Simulation summary

r²SCAN-D4/SMD//B3LYP-D4 run on SiF₃–NHCH₃ + H2O (aqueous Si–N cleavage, SiCN cluster model), model with 3 extra explicit waters, reacting associatively in pure water (remark: this method missed its lab check; in ωB97M-V/SMD it lies below a neighboring minimum, so is no barrier from that side) finished: G_rel of the 1st TS (forming Si–O bond, 25 °C, zero at separated reactants) = 22.2 kJ/mol, ΔG(separated reactants → TS3) at 25 °C with 2 H transfers in TS3 = -2.2 kJ/mol
LC-ωPBE-D3(BJ)/SMD//B3LYP-D4 run on Si-N bond-breaking reaction in wet etching of silicon nitride by aqueous H₃PO₄ plus H₃O⁺ (cluster model Si(NH₂)₂(OH)-N(SiH₃)₂), 3 more waters included explicitly, 1 mol dm⁻³ etchant with its components already associated, proceeds associatively (remark: this method missed its lab check; in ωB97M-V/SMD it lies below a neighboring minimum, so is no barrier from that side) finished: G_rel of the 1st TS (forming Si–O bond, 25 °C, zero at separated reactants) = -16.9 kJ/mol
LC-ωPBE-D3(BJ)/SMD//B3LYP-D4 run on OH⁻-induced rupture of the Ge–Ge bond in the model germanium cluster Ge(GeH₃)₂(OH)-GeH₃ in water with N(CH₃)₄⁺ present, direct reaction with 1 M pre-associated etchant without forming an adduct, 3 extra explicit solvent waters (remark: this method missed its lab check; no saddle was found, so a constrained structure stands in for it) finished: Gibbs free energy change from the isolated reactants to the first transition state, where the germanium–oxygen bond forms and the germanium–germanium bond breaks, at 25 °C = 82.1 kJ/mol
ωB97M-V/C-PCM//B3LYP-D4 run on aqueous cleavage of the Si-O bond of Si(OH)₃-OCH₃ (a cluster model of deposited SiO₂) by H₃PO₄, 3 extra explicit H2O, [etchant] = 1 M, associative pathway (remark: this method missed its lab check; in ωB97M-V/SMD it lies below a neighboring minimum, so is no barrier from that side) finished: G_rel of the 1st TS (forming Si–O bond, 25 °C, zero at separated reactants) = 44.9 kJ/mol, ΔG‡ for Si-O bond cleavage via TS3 measured from the separated reactants at 25 °C = 44.4 kJ/mol
ωB97M-V/SMD//B3LYP-D4 run on NH₃-assisted hydrolysis of the Ge–Ge bond in the germanium cluster model Ge(GeH₃)₂(OH)-GeH₃ in aqueous solution, 3 extra explicit H2O, [etchant] = 1 M, associative pathway (remark: this method missed its lab check; in ωB97M-V/SMD it lies below a neighboring minimum, so is no barrier from that side) finished: Gibbs energy of activation for TS1 measured from the separated reactants (Ge-O formation and H transfer, 25 °C) = 52.9 kJ/mol
ωB97M-V/SMD//B3LYP-D4 run on acid hydrolysis of the Si–F bond in Si(SiH₃)₃–F (a cluster model of halogen-etched silicon) by H₃O⁺ in aqueous solution, 4 extra explicit H2O, [etchant] = 1 M, associative pathway (remark: this method missed its lab check; no saddle was found, so a constrained structure stands in for it; probably too high, as the hydronium must stay beside the bond) finished: G_rel of the 1st TS (forming Si–O bond, 25 °C, zero at separated reactants) = 69.4 kJ/mol
ωB97M-V/SMD//B3LYP-D4 run on aqueous etching of the Ge-Ge bond of a corner GeH-Ge on a ten-atom germanium cage capped with H (a cluster model of a (111) germanium face) by OH⁻, microsolvated by 3 additional H2O, c(etchant) = 1 mol/L, direct path without an adduct (remark: this method missed its lab check; no saddle was found, so a constrained structure stands in for it) finished: Gibbs free energy change from the isolated reactants to the first transition state, where the germanium–oxygen bond forms and the germanium–germanium bond breaks, at 25 °C = 85.2 kJ/mol
DLPNO-CCSD(T)/CBS//B3LYP-D4 plus ωB97M-V/SMD solvation run on aqueous oxidation of the Si-Si bond of SiF3-SiH2BH3⁻ (a cluster model of boron-doped silicon) by HO2⁻, 1 M etchant, +3 explicit H2O, multi-step oxidation (remark: this method missed its lab check; no saddle was found, so a constrained structure stands in for it; continuum solvation is poor at so high a charge) finished: G_rel of the 1st TS (forming Si–O bond, 25 °C, zero at separated reactants) = 28.6 kJ/mol
DLPNO-CCSD(T)/CBS//B3LYP-D4 plus ωB97M-V/SMD solvation run on oxidative attack of HO₂⁻ on the Si–Si bond of the SiF₃–SiH₃ cluster model of Si in water, 1 M etchant, +3 explicit H2O, multi-step oxidation (remark: this method missed its lab check) finished: ΔG_TS1 vs. isolated reactants (Si–O bond making plus 2 H transfers, T = 25 °C) = 41.1 kJ/mol, relative free energy ΔG of the adduct IM1 at 25 °C (separated reactants taken as zero) = -56.7 kJ/mol, relative free energy ΔG of transition state 2 (Si–O bond making accompanied by 3 H transfers) at 25 °C with the separated reactants taken as zero = 20.5 kJ/mol, second-intermediate free energy referenced to the free reactants (adduct, 25 °C) = -25.2 kJ/mol, ΔG(INT3, adduct) vs. separated reactants at 25 °C = -51.1 kJ/mol
ωB97M-V/SMD//B3LYP-D4 run on wet-etch reaction in which aqueous HF₂⁻ breaks the Si-Si bond of silicon modeled as a Si(SiH₃)F₂-SiH₃ cluster, 4 extra explicit H2O, [etchant] = 1 M, associative pathway (remark: this method missed its lab check; no saddle was found, so a constrained structure stands in for it) finished: G_rel of the 1st TS (forming Si–F bond, 25 °C, zero at separated reactants) = 34.7 kJ/mol
ωB97M-V/SMD//B3LYP-D4 run on aqueous cleavage of the Si-O bond of Si(SiH3)3-OH (a cluster model of silicon) by acid hydrolysis with H3O⁺, 3 extra explicit H2O, [etchant] = 1 M, associative pathway (remark: this method missed its lab check; no saddle was found, so a constrained structure stands in for it; in ωB97M-V/SMD it lies below a neighboring minimum, so is no barrier from that side; probably too high, as the hydronium must stay beside the bond) finished: G_rel of the 1st TS (forming Si–O bond, 25 °C, zero at separated reactants) = 68.7 kJ/mol
r²SCAN-D4/SMD//B3LYP-D4 run on the aqueous cleavage of the Si-Cl bond of Si(SiH3)3-Cl (a cluster model of silicon after a halogen's etch) by HO2⁻ (keeping its O-O bond), 3 further explicit waters, etchant at 1 mol/L, associative path (remark: this method missed its lab check; no saddle was found, so a constrained structure stands in for it) finished: G_rel of the 1st TS (forming Si–O bond, 25 °C, zero at separated reactants) = 17.8 kJ/mol
LC-ωPBE-D3(BJ)/SMD//B3LYP-D4 run on aqueous In–N oxidation reaction between Br₂ and the InCl₂(H₂O)–NH₂ molecular cluster model of InN, 1 M etchant, +3 explicit H2O, multi-step oxidation (remark: this method missed its lab check; no saddle was found, so a constrained structure stands in for it; includes the metal's uptake of water; the metal may hold too few waters) finished: G_rel of the 1st TS (forming N–Br bond, 25 °C, zero at separated reactants) = 72.5 kJ/mol, free energy of the second transition state (Br–Br bond breaking) with respect to the isolated reactants at 25 °C = 12.7 kJ/mol
LC-ωPBE-D3(BJ)/SMD//B3LYP-D4 run on aqueous cleavage of the Si-Sb bond of SiH2(OH)-SbH2 (a cluster model of antimony-doped silicon) by F⁻ with NH4⁺, 3 more waters included explicitly, 1 mol dm⁻³ etchant with its components already associated, proceeds associatively (remark: this method missed its lab check; the vibrations don't confirm a saddle) finished: G_rel of the 1st TS (forming Si–F bond, 25 °C, zero at separated reactants) = 40.2 kJ/mol
PBE0-D3(BJ)/SMD//B3LYP-D4 run on Si–O scission by H₃PO₄(aq) + H₃O⁺(aq) in the Si(OH)₃-OGe(OH)₃ cluster representing the oxide of SiGe, 3 more waters included explicitly, 1 mol dm⁻³ etchant with its components already associated, proceeds associatively (remark: this method missed its lab check; in ωB97M-V/SMD it lies below a neighboring minimum, so is no barrier from that side) finished: G_rel of the 1st TS (forming Si–O bond, 25 °C, zero at separated reactants) = 47.5 kJ/mol, ΔG‡ for Si-O bond cleavage via TS3 measured from the separated reactants at 25 °C = 57.0 kJ/mol
r²SCAN-D4/SMD//B3LYP-D4 run on the aqueous oxidation of the Si-H bond of SiH(SiH3)F-H (a cluster model of silicon) by H2O2, 3 further explicit waters, etchant at 1 mol/L, multistep oxidation (remark: this method missed its lab check; in ωB97M-V/SMD it lies below a neighboring minimum, so is no barrier from that side) finished: Gibbs energy of activation for TS1 measured from the separated reactants (Si-O formation and H transfer, 25 °C) = 26.8 kJ/mol
ωB97M-V/C-PCM//B3LYP-D4 run on Ge(OH)F₂-SiH₃ + CH3C(O)OOH reaction in water (Ge-Si bond oxidation, cluster model of SiGe), 1 M etchant, +3 explicit H2O, multi-step oxidation (remark: this method missed its lab check; no saddle was found, so a constrained structure stands in for it) finished: Gibbs energy of the first transition state relative to the separated reactants (Si-O forms, Ge-Si breaks and 2 H transfers, 25 °C) = 35.9 kJ/mol
ωB97M-V/SMD//B3LYP-D4 run on cleavage of the B–O bond in the borosilicate glass model cluster B(OH)₂-OSi(OH)₃ by aqueous HF, no added explicit water, 1 mol L⁻¹ etchant, associative reaction path (remark: this method missed its lab check; in ωB97M-V/SMD it lies below a neighboring minimum, so is no barrier from that side) finished: Gibbs energy of activation for TS1 measured from the separated reactants (B-F formation and H transfer, 25 °C) = 67.5 kJ/mol
LC-ωPBE-D3(BJ)/SMD//B3LYP-D4 run on aqueous cleavage of the Si-Si bond of SiF3-SiH2PH2 (a cluster model of phosphorus-doped silicon) by F⁻, 3 extra explicit H2O, [etchant] = 1 M, associative pathway (remark: this method missed its lab check; no saddle was found, so a constrained structure stands in for it) finished: G_rel of the 1st TS (forming Si–F bond, 25 °C, zero at separated reactants) = 30.2 kJ/mol
r²SCAN-D4/SMD//B3LYP-D4 run on cleavage of the Si–Si bond in the Si cluster model SiF₃-SiH(SiH₃)₂ by aqueous F⁻, 3 extra explicit H2O, [etchant] = 1 M, associative pathway (remark: this method missed its lab check; no saddle was found, so a constrained structure stands in for it) finished: G_rel of the 1st TS (forming Si–F bond, 25 °C, zero at separated reactants) = 28.2 kJ/mol
DLPNO-CCSD(T)/CBS//B3LYP-D4 plus ωB97M-V/SMD solvation run on the aqueous oxidation of the Si-Si bond of SiF3-SiH2CH3 (a cluster model of carbon-doped silicon) by HO2⁻, 3 further explicit waters, etchant at 1 mol/L, multistep oxidation (remark: this method missed its lab check; no saddle was found, so a constrained structure stands in for it) finished: G_rel of the 1st TS (forming Si–O bond, 25 °C, zero at separated reactants) = 20.9 kJ/mol
ωB97M-V/C-PCM//B3LYP-D4 run on Si–Ge bond cleavage in SiF₃-Ge(GeH₃)₃ (a cluster model of SiGe) by OH⁻ in aqueous solution, 3 extra explicit H2O, [etchant] = 1 M, associative pathway (remark: this method missed its lab check; no saddle was found, so a constrained structure stands in for it) finished: Gibbs energy of activation for TS1 measured from the separated reactants (Si-O formation and H transfer, 25 °C) = 45.7 kJ/mol
ωB97M-V/SMD//B3LYP-D4 run on the aqueous cleavage of the Ge-O bond of Ge(OH)-OGeOH (a cluster model of GeO) by HF, 3 further explicit waters, etchant at 1 mol/L, associative path (remark: this method missed its lab check; no saddle was found, so a constrained structure stands in for it) finished: ΔG_TS1 vs. isolated reactants (Ge–F bond making plus 2 H transfers, T = 25 °C) = 26.8 kJ/mol, Gibbs energy of the fourth transition state relative to the separated reactants (Ge-O forms and Ge-O breaks, 25 °C) = -9.3 kJ/mol
r²SCAN-D4/SMD//B3LYP-D4 run on oxidation of the Ge-Ge bond of cluster-model germanium, Ge(GeH₃)₂(OH)-GeH₃, by H₂O₂ with added HF in water, 3 additional explicit water molecules, 1 M preassociated etchant, stepwise oxidation (remark: this method missed its lab check; no saddle was found, so a constrained structure stands in for it) finished: Gibbs energy of activation for TS1 measured from the separated reactants (Ge-O formation and H transfer, 25 °C) = 56.3 kJ/mol
LC-ωPBE-D3(BJ)/SMD//B3LYP-D4 run on Si–O bond cleavage in Si(OSiH₃)F₂-OSiH₃ (a cluster model of SiO₂) by HF₂⁻ in aqueous solution, 4 extra explicit H2O, [etchant] = 1 M, associative pathway (remark: this method missed its lab check; in ωB97M-V/SMD it lies below a neighboring minimum, so is no barrier from that side) finished: G_rel of the 1st TS (forming Si–F bond, 25 °C, zero at separated reactants) = 30.5 kJ/mol, G_rel of the 3rd TS (H transfer, T = 25 °C, zero at separated reactants) = -3.4 kJ/mol
r²SCAN-D4/SMD//B3LYP-D4 run on Si–P rupture in SiF₃–PH₂ by HF₂⁻ in aqueous medium (cluster model, Si:P), 3 extra explicit H2O, [etchant] = 1 M, associative pathway (remark: this method missed its lab check; no saddle was found, so a constrained structure stands in for it; in ωB97M-V/SMD it lies below a neighboring minimum, so is no barrier from that side) finished: G_rel of the 1st TS (forming Si–F bond, 25 °C, zero at separated reactants) = 27.1 kJ/mol
ωB97M-V/SMD//B3LYP-D4 run on NH₃-aided aqueous reaction of water with the SiGe model cluster GeH(SiH₃)(OH)-SiH₃ that breaks the Ge–Si bond, 3 extra explicit H2O, [etchant] = 1 M, associative pathway (remark: this method missed its lab check; in ωB97M-V/SMD it lies below a neighboring minimum, so is no barrier from that side) finished: Gibbs energy of activation for TS1 measured from the separated reactants (Ge-O formation and H transfer, 25 °C) = 45.0 kJ/mol
r²SCAN-D4/SMD//B3LYP-D4 run on Si-N bond breaking by H2O (H₃PO₄-assisted, aqueous, Si3N4 cluster model SiF₃-NHSiF₃), 3 extra explicit H2O, [etchant] = 1 M, associative pathway (remark: this method missed its lab check; no saddle was found, so a constrained structure stands in for it) finished: G_rel of the 1st TS (forming Si–O bond, 25 °C, zero at separated reactants) = 20.8 kJ/mol
PBE0-D3(BJ)/SMD//B3LYP-D4 run on Ge–O scission by HF(aq) + H₃O⁺(aq) in the Ge(OH)F₂-OSiH₃ cluster representing the oxide of SiGe, 3 more waters included explicitly, 1 mol dm⁻³ etchant with its components already associated, proceeds associatively (remark: this method missed its lab check; in ωB97M-V/SMD it lies below a neighboring minimum, so is no barrier from that side) finished: Gibbs energy of activation for TS1 measured from the separated reactants (Ge-F formation and H transfer, 25 °C) = 30.6 kJ/mol, ΔG(separated reactants → TS3) at 25 °C with 2 H transfers in TS3 = -1.5 kJ/mol
PBE0-D3(BJ)/SMD//B3LYP-D4 run on V–O bond cleavage in VO(OH)₂-OVO(OH)₂ (a cluster model of V₂O₅) by H₃PO₄ in aqueous solution, 3 additional explicit water molecules, 1 M etchant, pathway in which the metal first binds the incoming group (remark: this method missed its lab check; in ωB97M-V/SMD it lies below a neighboring minimum, so is no barrier from that side; includes the metal's uptake of water; the metal may hold too few waters; forms with a further bridge, which can be much lower, were left out) finished: G_rel of the 1st TS (forming V–O bond, 25 °C, zero at separated reactants) = 30.4 kJ/mol
ωB97M-V/C-PCM//B3LYP-D4 run on the aqueous cleavage of the Si-N bond of Si(OH)3-NHSiH3 (a cluster model of silicon nitride) by acid hydrolysis with H3O⁺, no further explicit waters, etchant at 1 mol/L, associative path (remark: this method missed its lab check; no saddle was found, so a constrained structure stands in for it; with so few waters the separated reactants lie too high, so the etchant seems too reactive) finished: G_rel of the 1st TS (forming Si–O bond, 25 °C, zero at separated reactants) = -49.0 kJ/mol
LC-ωPBE-D3(BJ)/SMD//B3LYP-D4 run on aqueous Ti–N bond cleavage by H₂O₂ (O–O bond intact) in the TiF₃-NH₂ cluster model of an oxidized titanium nitride surface, 3 additional explicit water molecules, 1 M etchant, pathway in which the metal first binds the incoming group (remark: this method missed its lab check; no saddle was found, so a constrained structure stands in for it; includes the metal's uptake of water; the metal may hold too few waters) finished: G_rel of the 1st TS (forming Ti–O bond, 25 °C, zero at separated reactants) = -72.7 kJ/mol